Computed values

compound, space group, functional, remark, ΔH_mix relative to Nb3CoBi (P21/m) and Nb3CoSb (P21/m) [meV per atom]
Nb6Co2BiSb, No. 6, LDA, doubtful: it includes the strain energy of another functional's geometry, 2.357